Relaxed structures from a DFT study of a Ga vacancy near the interface of Al2O3 on As-terminated In0.5Ga0.5As(001)

They can include metastable forms and reference structures, such as a clean host or a free molecule. Learned potentials proposed many of the starting structures, and made any amorphous part.

A periodic cell (Al58As56Ga23H4In24O81, net moment 1 μB), relaxed in r2SCAN:
246
Lattice="11.849 0 0 0 11.7451 0 -0.5169 -0.4714 31.2563" pbc="T T T"
As 8 7.772 0.134
As 8.199 2.001 0.238
As 4.054 4.925 0.214
As 10.562 4.788 0.291
As 0.562 6.502 0.262
As 1.835 1.573 0.475
H 5.208 5.885 0.472
As 9.492 9.697 0.57
In 5.171 8.922 1.034
In 5.52 2.895 1.342
In 11.61 2.802 1.649
Ga 8.402 -0.011 1.676
Ga 8.895 5.946 1.72
In 11.607 8.579 1.712
Ga 2.416 5.824 1.789
As 2.929 11.619 1.77
As 7.235 4.375 2.898
As 6.941 10.145 2.923
As 3.967 7.397 2.969
As 9.966 1.349 3.111
As 1.315 10.235 3.14
As 4.109 1.504 3.216
As 1.287 4.235 3.273
As 10.024 7.331 3.388
In 5.629 5.854 4.402
Ga 8.573 2.918 4.477
In 11.541 -0.043 4.646
Ga 2.722 8.765 4.606
Ga 8.467 8.821 4.558
In 5.66 11.666 4.627
Ga 2.705 2.905 4.724
In 11.601 5.757 4.748
As 7.273 1.433 6.03
As 7.172 7.282 6.016
As 1.348 1.369 6.117
As 9.916 4.292 6.09
As 4.125 4.403 6.055
As 1.358 7.31 6.1
As 4.047 10.224 6.107
As 9.916 10.21 6.057
Ga 8.622 -0.035 7.529
In 5.677 2.882 7.538
Ga 2.723 5.823 7.539
Ga 8.567 5.821 7.511
Ga 2.699 -0.084 7.604
In 11.568 2.849 7.558
In 5.644 8.738 7.573
In 11.545 8.744 7.552
As 4.091 1.398 9.035
As 9.99 1.376 9.032
As 1.345 4.344 8.992
As 7.25 4.355 9.036
As 4.064 7.247 9.039
As 9.95 7.256 9.017
As 1.32 10.19 9.047
As 7.27 10.23 9.011
In 5.7 -0.067 10.533
In 11.592 -0.073 10.526
Ga 2.713 2.877 10.476
Ga 8.646 2.874 10.469
In 5.635 5.788 10.542
In 11.556 5.767 10.483
Ga 2.691 8.687 10.5
Ga 8.621 8.76 10.505
As 4.122 10.116 11.935
As 1.338 1.443 11.953
As 7.31 1.451 11.981
As 4.066 4.286 12.027
As 10.019 4.256 11.994
As 1.301 7.217 11.964
As 7.25 7.272 11.972
As 10.017 10.201 12.008
Ga 2.747 -0.1 13.272
Ga 8.706 0.017 13.447
Ga 8.61 5.751 13.371
In 5.741 2.88 13.531
Ga 2.618 5.719 13.452
In 5.692 8.697 13.549
In 11.605 8.695 13.487
In -0.218 2.847 13.565
As 4.1 1.279 14.779
As 1.393 10.288 14.788
As 3.967 7.158 14.901
As 9.927 7.161 14.858
As 7.364 10.305 14.865
As 7.286 4.448 15.036
As 10.091 1.372 15.108
As 1.347 4.285 15.119
Ga 8.735 8.805 16.289
Ga 2.82 8.897 16.255
In 5.588 -0.178 16.367
Ga 2.752 2.562 16.404
Ga 8.669 2.945 16.449
In 5.485 5.761 16.548
In 11.487 5.808 16.483
In -0.12 -0.198 16.592
As 0.719 8.009 17.479
As 6.56 7.989 17.526
H 8.415 0.331 17.713
As 4.538 3.559 17.739
As 2.091 0.613 17.778
As 7.311 1.373 17.77
As 10.6 9.496 17.893
As 4.644 9.619 17.867
As 10.005 4.5 18.275
H 1.042 7.726 18.934
Al 3.025 3.964 19.469
O 9.618 -0.234 19.764
O 1.423 4.673 19.812
Al -0.147 3.752 19.915
O 6.895 5.895 19.855
Al 6.93 7.833 19.926
O 0.028 1.963 20.02
Al 8.653 5.698 20.001
Al 1.606 1.055 20.102
Al 7.502 1.732 20.203
O 6.958 9.604 20.217
O 4.54 0.338 20.338
O 8.799 7.476 20.412
Al 10.432 1.043 20.529
Al 8.358 10.655 20.539
O 9.168 2.328 20.557
O 2.784 2.494 20.649
O 3.842 5.157 20.604
O 6.13 2.779 20.728
Al 5.65 10.813 20.658
Al 4.527 1.951 20.785
Al 5.497 5.739 20.915
O 7.153 0.158 20.97
Al 2.148 5.832 21.105
O 5.466 7.506 21.123
O 1.205 -0.134 21.309
O 2.639 7.508 21.475
O 8.76 4.94 21.632
O 11.18 3.863 21.653
O 0.407 6.368 21.707
Al 9.888 8.228 21.666
O -0.26 8.881 21.871
O 9.174 9.857 21.893
O 4.755 10.018 22.049
Al 9.374 3.313 22.056
Al 4.154 8.301 22.059
O 10.554 0.711 22.307
O 6.266 5.109 22.439
Al 0.714 10.384 22.393
O 4.449 2.626 22.522
Al 6.217 3.306 22.483
Al 1.094 7.833 22.486
O 2.04 4.763 22.57
O 7.838 2.537 22.681
Al 0.233 4.957 22.729
Al 2.768 3.199 22.796
Al 7.957 5.878 22.957
O 9.341 7.136 22.99
O 1.972 9.373 23.106
Al 9.796 10.834 23.235
O 1.289 2.423 23.329
Al -0.381 1.821 23.362
Al 4.829 10.941 23.613
O 10.148 2.971 23.721
O 5.939 0.704 23.76
O 4.122 7.682 23.763
O -0.379 10.69 23.852
O 8.52 0.001 24.022
Al 7.515 1.457 24.045
O 3.579 0.461 24.164
O 7.149 7.064 24.228
O 1.203 7.324 24.222
O 6.155 3.1 24.333
O 8.342 4.835 24.438
O -0.359 5.14 24.424
O 6.165 9.974 24.398
Al 4.69 1.888 24.468
O 9.11 9.428 24.539
Al 8.886 7.704 24.616
O 3.287 3.252 24.653
Al 2.607 8.533 24.653
Al 5.451 7.143 24.784
O 3.806 9.917 24.913
O 0.062 1.331 25.015
Al 9.991 4.257 24.958
Al 7.754 10.422 24.958
Al 1.596 2.332 25.241
Al 6.709 4.554 25.157
O 5.159 5.443 25.287
Al -0.04 -0.349 25.432
Al 0.781 6.117 25.48
Al 3.074 -0.353 25.735
O 7.967 1.602 25.848
Al 3.627 4.587 25.839
O 9.735 6.992 25.92
O 2.478 5.861 25.991
Al 5.371 9.799 26.031
O 1.415 10.678 26.064
O 2.533 1.25 26.318
O 5.03 1.85 26.282
O 1.062 3.595 26.297
O 5.401 8.04 26.319
O 2.287 8.368 26.441
O 9.905 3.412 26.497
O 10.462 0.02 26.557
Al 9.606 1.627 26.638
O 7.175 10.215 26.605
Al 6.625 2.228 26.835
O 6.837 3.996 26.791
O 4.438 11.011 26.97
O 0.323 6.643 27.186
Al 10.369 7.696 27.384
O 11.266 9.243 27.415
O 3.635 3.785 27.457
Al 1.261 9.482 27.513
Al 3.609 1.968 27.554
Al 2.282 6.902 27.574
Al 1.207 3.555 28.028
Al 5.325 7.533 28.031
Al 10.791 10.849 28.081
O 3.968 6.444 28.25
O 8.621 8.367 28.181
Al 7.832 9.946 28.234
O 9.486 1.857 28.409
Al 9.774 3.64 28.394
Al 6.809 4.741 28.386
O 6.706 6.499 28.367
O 6.978 1.941 28.501
O 0.626 11.066 28.592
O 1.982 2.043 28.661
O -0.398 4.073 28.658
O 1.828 5.208 28.673
O 9.173 11.036 28.736
Al 4.877 11.129 28.716
O 8.504 4.809 28.787
O 10.292 6.683 28.848
O 1.988 8.378 28.842
O 4.884 9.056 28.81
O 4.548 1.234 28.91
Al 3.717 4.817 29.005
Al 0.016 5.806 28.982
O 6.678 11.063 29.041
Al 8.47 6.769 29.118
Al 8.126 0.734 29.261
O 5.483 4.017 29.284
Al 1.784 0.381 29.488
O 3.183 10.88 29.481
Al 5.733 2.255 29.808
Al 3.348 9.096 29.785
H 9.425 9.482 30.414

A periodic cell (Al58As56Ga23H4In24O81, charge -1), relaxed in r2SCAN:
246
Lattice="11.849 0 0 0 11.7451 0 -0.5169 -0.4714 31.2563" pbc="T T T"
As 4.15 4.53 0.119
As 8.001 2.079 0.21
As 1.034 0.598 0.284
As 8.09 7.704 0.312
H 5.352 5.407 0.413
As 4.44 10.562 0.375
As 10.668 4.782 0.468
As 0.706 6.425 0.517
As 9.534 9.69 0.67
In 0.018 2.701 1.613
Ga 8.448 0.063 1.744
In 5.839 8.777 1.695
As 2.858 -0.009 1.819
In 5.516 2.369 1.836
Ga 2.696 5.562 1.828
In 11.639 8.55 1.809
Ga 9.004 5.896 1.941
As 7.349 4.298 2.964
As 10.095 1.381 3.108
As 4.163 7.194 3.07
As 1.463 10.075 3.111
As 1.674 3.907 3.323
As 7.095 10.43 3.337
As 10.161 7.303 3.551
Ga 8.689 2.895 4.542
In 5.813 5.713 4.549
In 5.239 0.494 4.589
Ga 2.873 8.676 4.625
In 11.694 11.634 4.569
In 0.01 5.57 4.697
Ga 8.629 8.884 4.755
Ga 3.175 2.515 4.856
As 7.333 1.401 6.036
As 10.08 4.265 6.107
As 1.499 7.21 6.102
As 7.302 7.269 6.094
As 4.17 10.238 6.06
As 1.438 1.281 6.157
As 4.25 4.329 6.178
As 10.119 10.238 6.155
Ga 8.703 -0.035 7.541
Ga 8.717 5.802 7.538
In 11.686 2.8 7.576
In 5.845 2.853 7.63
Ga 2.843 5.778 7.594
In 11.703 8.675 7.565
In 5.742 8.761 7.567
Ga 2.765 11.548 7.617
As 4.175 1.34 9.038
As 1.446 4.299 9.027
As 10.074 7.237 9.05
As 7.37 10.217 9.034
As 10.072 1.367 9.059
As 7.394 4.357 9.094
As 4.169 7.256 9.057
As 1.419 10.121 9.11
In 5.78 -0.093 10.548
In 11.667 -0.107 10.526
Ga 2.813 2.825 10.486
Ga 8.751 2.858 10.514
In 11.653 5.723 10.505
In 5.73 5.784 10.547
Ga 8.715 8.742 10.516
Ga 2.795 8.649 10.551
As 1.409 1.411 11.964
As 7.384 1.433 12.001
As 10.106 4.244 12.04
As 4.148 4.271 12.025
As 1.382 7.184 11.992
As 7.334 7.263 11.991
As 4.212 10.097 11.974
As 10.092 10.189 12.028
Ga 2.812 -0.123 13.285
Ga 8.678 5.741 13.391
Ga 8.772 0.004 13.463
In 5.805 2.866 13.533
Ga 2.692 5.686 13.463
In -0.174 8.672 13.489
In -0.143 2.812 13.584
In 5.774 8.675 13.574
As 4.151 1.275 14.784
As 1.446 10.271 14.797
As 4.028 7.139 14.91
As 9.985 7.163 14.872
As 7.432 10.296 14.887
As 7.332 4.441 15.042
As 10.14 1.363 15.131
As 1.405 4.267 15.135
Ga 8.799 8.802 16.314
Ga 2.867 8.876 16.254
In 5.635 -0.185 16.359
Ga 2.795 2.545 16.408
Ga 8.705 2.946 16.455
In 11.535 5.797 16.481
In -0.076 -0.218 16.595
In 5.529 5.744 16.561
As 0.772 7.99 17.491
As 6.597 7.989 17.518
H 8.426 0.346 17.738
As 2.123 0.603 17.783
As 7.32 1.385 17.764
As 4.559 3.549 17.759
As 10.662 9.483 17.924
As 4.679 9.618 17.859
As 9.985 4.521 18.247
H 1.106 7.705 18.943
Al 2.996 3.959 19.444
O 9.591 -0.244 19.749
O 1.392 4.669 19.762
O 6.866 5.901 19.835
Al -0.18 3.748 19.866
Al 6.906 7.844 19.918
O -0.016 1.959 19.973
Al 8.623 5.71 19.981
Al 1.564 1.056 20.082
Al 7.45 1.746 20.196
O 6.926 9.613 20.213
O 4.503 0.349 20.334
O 8.768 7.484 20.408
Al 10.39 1.047 20.509
O 9.121 2.331 20.53
Al 8.321 10.667 20.53
O 2.732 2.499 20.638
O 3.804 5.167 20.573
Al 5.613 10.821 20.646
O 6.078 2.79 20.718
Al 4.478 1.962 20.778
Al 5.459 5.749 20.886
O 7.115 0.169 20.955
Al 2.114 5.844 21.055
O 5.437 7.516 21.099
O 1.146 -0.125 21.287
O 2.621 7.519 21.431
O 11.126 3.873 21.589
O 8.722 4.954 21.61
O 0.373 6.397 21.618
Al 9.845 8.239 21.67
O -0.307 8.894 21.864
O 9.128 9.866 21.884
Al 9.322 3.319 22.025
Al 4.129 8.313 22.04
O 4.717 10.032 22.036
O 10.497 0.73 22.286
O 6.221 5.125 22.411
Al 1.075 7.852 22.425
Al 0.659 10.402 22.386
O 4.389 2.653 22.507
Al 6.16 3.324 22.471
O 1.966 4.761 22.512
Al 0.163 4.989 22.634
O 7.78 2.547 22.654
Al 2.698 3.203 22.773
Al 7.908 5.895 22.931
O 9.284 7.153 22.995
O 1.927 9.392 23.071
Al 9.734 10.837 23.233
O 1.228 2.408 23.319
Al 11.402 1.825 23.36
Al 4.774 10.964 23.607
O 5.868 0.738 23.749
O 10.093 2.988 23.678
O 4.091 7.701 23.74
O 11.414 10.73 23.832
O 8.456 0.013 24.002
Al 7.451 1.467 24.02
O 1.225 7.289 24.123
O 3.52 0.497 24.151
O 7.083 7.062 24.219
O 6.096 3.137 24.313
O 11.423 5.164 24.317
O 8.298 4.842 24.389
O 6.127 10.003 24.379
Al 4.62 1.929 24.459
O 9.059 9.432 24.522
O 3.209 3.291 24.63
Al 8.804 7.709 24.63
Al 2.566 8.552 24.621
Al 5.391 7.159 24.793
Al 9.944 4.281 24.907
O 3.757 9.945 24.886
O -0.039 1.384 25.04
Al 7.714 10.436 24.965
Al 6.676 4.588 25.13
Al 1.516 2.375 25.228
O 5.12 5.454 25.292
Al 0.813 6.041 25.336
Al -0.133 -0.309 25.423
Al 3.026 -0.316 25.722
O 7.864 1.633 25.814
Al 3.595 4.598 25.837
O 2.479 5.893 25.947
O 9.551 6.955 25.971
Al 5.332 9.826 26.01
O 1.35 10.73 25.986
O 0.96 3.697 26.223
O 2.449 1.294 26.305
O 4.919 1.986 26.283
O 5.334 8.063 26.319
O 10.266 -0.009 26.446
O 9.843 3.428 26.442
O 2.229 8.428 26.399
Al 9.5 1.634 26.595
O 7.125 10.203 26.597
Al 6.539 2.29 26.808
O 6.843 4.05 26.768
O 0.279 6.678 26.899
O 4.47 11.12 26.877
Al 10.581 7.516 27.258
O 11.149 9.213 27.279
Al 1.149 9.569 27.426
O 3.451 3.832 27.475
Al 2.111 6.937 27.519
Al 3.481 2.013 27.574
Al 1.098 3.662 27.97
Al 5.192 7.572 28.045
Al 10.554 10.772 27.959
Al 9.68 3.667 28.305
O 3.821 6.489 28.251
Al 7.664 9.975 28.276
O 9.36 1.897 28.354
Al 6.761 4.81 28.361
O 6.585 6.547 28.43
O 8.402 8.428 28.388
O 0.341 11.152 28.402
O 6.856 1.963 28.463
O 1.798 2.115 28.619
O 11.338 4.069 28.684
O 1.642 5.306 28.688
O 9.014 11.078 28.715
Al 4.721 11.179 28.68
O 8.466 4.88 28.784
O 1.725 8.386 28.758
O 4.654 9.103 28.757
O 4.403 1.283 28.944
O 10.337 6.728 28.856
O 2.817 10.958 28.895
Al 3.625 4.865 29.011
O 6.517 11.111 29.015
Al 8.43 6.831 29.128
Al 7.978 0.764 29.242
O 5.418 4.053 29.175
Al 1.505 0.436 29.302
Al -0.109 5.688 29.382
Al 3.027 9.277 29.575
Al 5.626 2.32 29.771
H 9.414 9.432 30.49

A periodic cell (Al58As56Ga23H4In24O81, charge -2, net moment 1 μB), relaxed in r2SCAN:
246
Lattice="11.849 0 0 0 11.7451 0 -0.5169 -0.4714 31.2563" pbc="T T T"
As 4.133 4.581 0.177
As 8.082 7.734 0.248
As 7.896 2.008 0.307
As 10.596 4.799 0.258
As 0.629 6.453 0.267
H 5.208 5.621 0.447
As 9.594 9.658 0.63
As 3.811 10.191 0.843
In 11.572 2.531 1.235
In 5.715 8.625 1.517
In 5.681 2.842 1.806
Ga 2.485 5.559 1.755
Ga 9.013 5.901 1.779
In 11.749 8.521 1.803
Ga 8.461 11.643 1.767
As 3.973 1.216 2.918
As 1.608 10.149 2.903
As 4.054 7.082 3.048
As 10.059 1.287 3.068
As 1.289 3.903 3.098
As 7.408 4.395 3.058
As 7.196 10.06 3.216
As 10.15 7.24 3.436
In 11.731 11.469 4.433
Ga 2.88 2.7 4.545
Ga 8.688 2.782 4.521
Ga 2.708 8.624 4.494
In 5.577 11.665 4.529
In 11.717 5.523 4.623
In 5.693 5.709 4.575
Ga 8.673 8.716 4.716
As 1.422 1.242 6.007
As 7.298 1.303 6.005
As 1.425 7.116 6.038
As 4.082 10.087 6.036
As 4.137 4.212 6.079
As 10.019 4.184 6.1
As 7.272 7.192 6.092
As 10.098 10.17 6.092
In 5.734 2.744 7.536
In 11.679 2.7 7.494
Ga 2.779 5.692 7.518
Ga 8.65 5.706 7.525
In 11.659 8.598 7.505
In 5.689 8.68 7.549
Ga 2.739 11.536 7.514
Ga 8.688 11.62 7.499
As 4.121 1.267 9.015
As 10.052 1.296 9.009
As 1.395 4.224 8.985
As 7.301 4.245 9.031
As 4.113 7.157 9.012
As 10.027 7.167 9.013
As 1.39 10.075 9.024
As 7.33 10.148 9.002
In 5.746 -0.157 10.513
Ga 2.764 2.768 10.454
Ga 8.705 2.784 10.454
In 5.683 5.704 10.509
In 11.614 5.662 10.463
Ga 2.751 8.596 10.483
Ga 8.676 8.673 10.48
In 11.644 11.566 10.478
As 1.369 1.351 11.937
As 4.165 10.04 11.935
As 7.348 1.376 11.971
As 4.104 4.207 12.007
As 10.058 4.181 11.993
As 1.346 7.131 11.952
As 7.288 7.196 11.955
As 10.057 10.131 11.992
Ga 2.783 -0.17 13.264
Ga 8.743 -0.049 13.431
Ga 2.656 5.64 13.439
Ga 8.645 5.685 13.356
In 5.777 2.814 13.514
In -0.205 8.623 13.456
In 5.735 8.627 13.535
In -0.182 2.767 13.551
As 4.122 1.232 14.778
As 9.951 7.112 14.841
As 1.408 10.23 14.773
As 3.995 7.098 14.886
As 7.395 10.252 14.859
As 7.306 4.4 15.027
As 10.107 1.322 15.111
As 1.365 4.221 15.116
Ga 2.841 8.847 16.227
Ga 8.76 8.754 16.283
In 5.617 -0.219 16.354
Ga 2.767 2.506 16.413
Ga 8.681 2.91 16.448
In 5.51 5.724 16.544
In 11.502 5.765 16.47
In -0.103 -0.249 16.582
As 0.736 7.967 17.471
As 6.573 7.965 17.525
H 8.41 0.325 17.754
As 2.085 0.566 17.79
As 7.304 1.366 17.785
As 4.523 3.557 17.753
As 4.641 9.584 17.839
As 10.615 9.452 17.89
As 9.983 4.532 18.289
H 1.059 7.68 18.926
Al 3.009 4.013 19.471
O 9.634 -0.19 19.758
O 1.409 4.727 19.82
Al -0.163 3.812 19.931
O 6.878 5.944 19.878
Al 6.913 7.885 19.936
O 0.009 2.023 20.004
Al 8.636 5.75 20.023
Al 1.575 1.097 20.094
Al 7.486 1.784 20.221
O 6.951 9.666 20.192
O 4.565 0.392 20.33
O 8.779 7.53 20.432
Al 10.422 1.1 20.536
Al 8.363 10.708 20.525
O 9.149 2.382 20.569
O 2.767 2.516 20.576
O 3.827 5.209 20.602
O 6.114 2.823 20.741
Al 5.666 10.875 20.689
Al 4.5 2.006 20.781
Al 5.474 5.803 20.934
O 7.168 0.207 20.99
Al 2.13 5.885 21.115
O 5.444 7.572 21.128
O 1.149 -0.066 21.321
O 2.622 7.56 21.465
O 11.164 3.928 21.66
O 8.75 4.999 21.653
O 0.391 6.42 21.721
Al 9.858 8.287 21.694
O -0.295 8.939 21.878
O 9.144 9.916 21.896
Al 9.365 3.367 22.076
Al 4.124 8.369 22.074
O 4.752 10.082 22.051
O 10.523 0.78 22.308
O 6.248 5.167 22.449
Al 0.657 10.459 22.427
O 4.405 2.709 22.507
Al 6.189 3.361 22.494
Al 1.073 7.903 22.474
O 2.029 4.833 22.588
O 7.821 2.61 22.699
Al 0.215 5.011 22.756
Al 2.749 3.282 22.883
Al 7.94 5.933 22.983
O 9.297 7.205 23.02
O 1.96 9.448 23.052
O 1.25 2.512 23.346
Al 9.746 10.889 23.255
Al 11.449 1.851 23.39
Al 4.816 11.015 23.617
O 10.144 3.027 23.737
O 5.921 0.79 23.753
O 4.086 7.752 23.765
O 11.398 10.75 23.874
O 8.496 0.086 24.042
Al 7.497 1.541 24.076
O 3.562 0.538 24.158
O 1.141 7.444 24.224
O 6.122 3.181 24.338
O 7.105 7.105 24.266
O -0.393 5.222 24.447
O 6.158 10.053 24.39
Al 4.671 1.949 24.493
O 8.332 4.894 24.457
O 9.059 9.503 24.523
Al 8.835 7.782 24.648
O 3.264 3.304 24.679
Al 2.531 8.682 24.657
Al 5.393 7.22 24.816
O 3.813 9.987 24.88
O 0.069 1.333 25.005
Al 9.978 4.292 24.993
Al 7.73 10.512 24.978
Al 6.674 4.646 25.155
Al 1.55 2.352 25.279
O 5.11 5.513 25.287
Al -0.109 -0.321 25.518
Al 0.729 6.246 25.492
Al 3.037 -0.31 25.714
O 1.415 10.599 25.781
O 7.926 1.689 25.872
Al 3.584 4.659 25.851
O 2.414 5.907 25.978
O 9.684 7.152 25.986
Al 5.353 9.873 26.026
O 2.495 1.269 26.342
O 4.998 1.918 26.288
O 1.019 3.608 26.327
O 5.357 8.12 26.351
O 2.292 8.408 26.426
O 9.864 3.483 26.54
O 7.137 10.276 26.605
O 10.452 0.17 26.671
Al 9.544 1.71 26.741
Al 6.583 2.324 26.846
O 6.8 4.097 26.791
O 4.418 11.08 26.944
O 0.312 6.72 27.206
O 3.63 3.849 27.443
Al 1.188 9.541 27.412
Al 10.238 7.905 27.468
O 11.179 9.403 27.499
Al 3.559 2.035 27.57
Al 2.236 6.971 27.583
Al 1.143 3.633 28.056
Al 5.228 7.646 28.088
O 0.82 11.188 28.136
O 8.541 8.464 28.245
Al 7.778 10.059 28.244
O 3.917 6.495 28.261
Al 6.762 4.876 28.37
O 6.635 6.63 28.421
Al 10.854 11.121 28.385
O 6.928 2.019 28.501
O 9.381 1.995 28.496
Al 9.724 3.749 28.489
O -0.446 4.2 28.648
O 1.974 2.165 28.691
O 1.812 5.258 28.691
Al 4.794 11.202 28.717
O 9.058 11.169 28.713
O 8.451 4.949 28.786
O 1.86 8.44 28.783
O 4.517 1.34 28.918
O 10.252 6.816 28.887
O 4.721 9.136 28.872
Al 3.673 4.852 28.995
Al -0.021 5.927 28.976
O 6.58 11.122 29.041
Al 8.419 6.855 29.154
Al 8.042 0.815 29.296
O 5.472 4.115 29.264
O 3.087 11.061 29.343
Al 1.645 0.463 29.357
Al 5.689 2.362 29.777
Al 3.103 9.288 29.754
H 9.423 9.443 30.446
As -0.181 0.075 30.855

A periodic cell (Al58As56Ga23H4In24O81, charge -3), relaxed in r2SCAN:
246
Lattice="11.849 0 0 0 11.7451 0 -0.5169 -0.4714 31.2563" pbc="T T T"
As 3.933 4.641 0.104
As 8.048 7.697 0.168
As 10.596 4.722 0.339
As 1.045 0.589 0.376
As 8.823 1.717 0.377
As 0.58 6.426 0.428
H 5.204 5.349 0.528
As 9.587 9.573 0.603
In 5.253 8.807 0.973
In 6.29 2.587 1.165
In 11.507 2.55 1.552
As 2.907 11.463 1.691
Ga 2.5 5.619 1.779
Ga 8.957 5.87 1.761
In 11.675 8.535 1.792
Ga 8.663 11.565 1.842
As 4.252 1.45 2.948
As 4.05 7.239 2.909
As 7.022 10.029 2.933
As 7.381 4.251 2.952
As 1.309 4.004 3.18
As 1.429 10.107 3.204
As 10.104 1.214 3.354
As 10.094 7.231 3.428
In 5.678 5.707 4.375
In 5.655 11.594 4.517
Ga 2.84 2.758 4.583
Ga 8.665 2.779 4.581
Ga 2.833 8.596 4.588
Ga 8.504 8.696 4.575
In 11.686 5.566 4.681
In 11.686 11.541 4.789
As 7.279 1.288 6.011
As 4.177 4.254 6.011
As 1.42 7.148 6.039
As 7.223 7.128 6
As 1.52 1.268 6.108
As 10.007 4.178 6.11
As 9.974 10.047 6.083
As 4.134 10.103 6.057
In 5.721 2.749 7.525
In 11.666 2.705 7.532
Ga 2.77 5.681 7.496
Ga 8.627 5.683 7.5
In 5.701 8.61 7.537
In 11.615 8.563 7.533
Ga 8.663 11.582 7.504
Ga 2.799 11.518 7.587
As 10.051 1.246 8.989
As 4.16 1.26 9.02
As 1.393 4.225 8.965
As 7.297 4.224 9.009
As 4.101 7.12 8.985
As 10.015 7.085 8.984
As 1.386 10.044 8.994
As 7.317 10.104 8.966
Ga 2.759 2.747 10.43
Ga 8.703 2.745 10.449
Ga 8.67 8.606 10.415
In 11.597 5.611 10.496
In 5.656 5.657 10.503
Ga 2.738 8.554 10.479
In 5.766 11.549 10.521
In 11.648 11.516 10.482
As 1.409 1.294 11.879
As 7.366 1.313 11.95
As 1.352 7.082 11.943
As 7.242 7.203 11.878
As 4.168 9.996 11.903
As 10.075 9.986 11.894
As 10.04 4.127 11.995
As 4.086 4.152 11.968
Ga 8.545 5.674 13.283
Ga 2.81 11.53 13.265
Ga 8.791 11.541 13.326
Ga 2.666 5.581 13.449
In -0.165 2.637 13.515
In 5.758 2.762 13.485
In -0.197 8.559 13.474
In 5.715 8.591 13.55
As 1.446 10.166 14.749
As 4.166 1.16 14.792
As 9.881 7.067 14.767
As 7.391 10.21 14.825
As 10.112 1.101 14.917
As 7.252 4.366 14.907
As 3.982 7.074 14.895
As 1.368 4.13 15.055
Ga 9.162 3.164 16.125
In 11.153 5.349 16.298
Ga 8.75 8.708 16.253
Ga 2.779 8.767 16.291
In 5.777 -0.155 16.431
Ga 2.77 2.454 16.383
In 5.557 5.697 16.491
In -0.118 11.409 16.499
As 0.647 7.718 17.302
As 7.528 1.579 17.61
As 6.586 7.946 17.558
H 8.594 0.498 17.706
As 4.507 3.552 17.738
As 2.039 0.543 17.767
As 10.64 9.346 17.808
As 4.668 9.605 17.838
As 10.003 4.729 18.595
H 0.999 7.495 18.765
Al 3.035 4.068 19.466
O 9.707 -0.148 19.84
O 1.463 4.792 19.878
O 0.024 2.139 19.975
Al -0.135 3.943 20.022
O 6.974 6.012 19.985
Al 6.947 7.932 19.979
Al 1.565 1.164 20.054
Al 7.475 1.878 20.062
Al 8.75 5.891 20.198
O 6.97 9.714 20.217
O 4.528 0.44 20.344
Al 10.411 1.262 20.464
Al 8.365 10.779 20.518
O 9.1 2.475 20.591
O 2.774 2.573 20.575
O 3.875 5.26 20.61
O 8.753 7.68 20.598
Al 5.652 10.922 20.619
Al 4.51 2.065 20.749
O 6.128 2.882 20.737
O 7.156 0.296 20.871
Al 5.526 5.836 20.954
Al 2.187 5.947 21.12
O 5.469 7.607 21.161
O 1.106 0.009 21.294
O 2.641 7.638 21.467
O 0.422 6.458 21.714
O 11.274 3.819 21.841
O 8.795 5.055 21.805
Al 9.811 8.421 21.854
O -0.306 8.988 21.897
O 4.766 10.134 22.048
O 9.125 10.083 22
Al 4.161 8.419 22.06
Al 9.31 3.388 22.154
O 10.502 1.06 22.292
Al 1.08 7.959 22.445
Al 0.665 10.506 22.374
O 4.431 2.737 22.512
Al 6.199 3.376 22.506
O 6.239 5.187 22.493
O 2.093 4.925 22.627
O 7.804 2.605 22.768
Al 0.271 5.088 22.773
Al 2.816 3.369 22.889
Al 7.901 5.985 23.05
O 9.283 7.272 23.135
O 1.937 9.519 23.08
Al 9.805 11.312 23.065
Al -0.387 2.191 23.314
O 1.339 2.588 23.376
Al 4.83 11.055 23.616
O 5.917 0.808 23.813
O 4.091 7.796 23.768
O 11.368 10.873 23.769
O 10.061 3.17 23.851
O 8.516 0.093 24.109
Al 7.476 1.556 24.147
O 3.563 0.587 24.179
O 1.215 7.458 24.176
O 7.069 7.146 24.302
O 6.102 3.196 24.374
O -0.349 5.275 24.437
O 6.16 10.083 24.412
Al 4.675 1.99 24.535
O 8.256 4.955 24.529
Al 2.58 8.678 24.627
O 3.303 3.368 24.713
Al 5.379 7.236 24.829
Al 8.795 7.708 24.797
O 0.006 1.49 24.938
O 9.054 9.38 24.925
O 3.787 10.044 24.886
Al 7.761 10.468 25.023
Al 9.94 4.509 25.069
Al 6.647 4.63 25.225
Al 1.543 2.438 25.254
Al -0.113 -0.185 25.356
O 5.113 5.539 25.37
Al 0.804 6.259 25.416
Al 3.015 -0.249 25.712
O 7.888 1.696 25.948
Al 3.586 4.69 25.91
O 1.34 10.78 25.944
O 2.458 5.978 25.989
O 9.661 6.807 26.009
Al 5.33 9.927 26.036
O 2.46 1.342 26.325
O 1.016 3.692 26.317
O 5.331 8.167 26.336
O 4.977 1.974 26.359
O 2.276 8.511 26.417
O 10.438 0.176 26.539
O 9.863 3.552 26.559
Al 9.556 1.765 26.663
O 7.058 10.376 26.654
O 6.797 4.069 26.857
Al 6.566 2.31 26.983
O 0.309 6.831 27.027
O 4.346 11.109 26.979
Al 10.524 7.645 27.319
O 11.207 9.307 27.356
Al 1.199 9.607 27.448
O 3.475 3.889 27.528
Al 3.494 2.065 27.579
Al 2.186 7.037 27.565
Al 1.167 3.677 28.044
Al 5.258 7.65 28.042
Al 10.719 10.91 28.012
O 3.879 6.58 28.247
O 8.516 8.465 28.238
Al 7.756 10.044 28.253
O 9.378 1.974 28.426
Al 9.722 3.744 28.438
Al 6.766 4.881 28.416
O 6.642 6.624 28.372
O 0.585 11.158 28.462
O 1.868 2.116 28.702
O 6.867 2.075 28.69
O -0.439 4.139 28.721
O 1.703 5.392 28.686
O 9.112 11.129 28.683
Al 4.804 11.23 28.729
O 8.473 4.953 28.805
O 1.909 8.504 28.811
O 4.821 9.175 28.825
O 4.428 1.333 28.905
O 10.344 6.79 28.877
Al 3.626 4.986 29.063
Al 8.466 6.884 29.105
O 6.608 11.184 29.086
O 5.387 4.208 29.244
Al 8.06 0.809 29.316
Al -0.042 5.807 29.275
Al 1.679 0.44 29.495
O 3.12 10.978 29.512
Al 5.465 2.47 29.829
Al 3.271 9.186 29.783
H 9.476 9.454 30.453
